r2SCAN gives a ullmannite-type BiIrSe(211) slab (remark: may be polar) a surface formation energy of 1.16 J m-2.